formula  symmetry  functional  theoretical density [g/cm^3]  ⟨d_NN⟩ [Å]  unit-cell edge length a [Å]  cell length c [Å]  mean Li-site bond distance (CN = 12) [Å]
TaRhNiLi  I-4m2  r²SCAN  10.86  2.607  3.993  6.706  2.679